## an As dangling bond (backed by two Ga and one Al) near the interface of Al2O3 on As-terminated GaAs(001), 1.0 Å into the GaAs from interface 2, the lower As-terminated (001) face of GaAs against Al2O3, total charge 0, reaction: As• + NH3 → As-NH2 + H
r2SCAN+rVV10 results
remark: one path at one site in one model; the released atom ends up bonded, not free; not checked against measurements
forward activation energy: 1.37 eV
reverse activation energy: 1.45 eV
reaction energy: -0.08 eV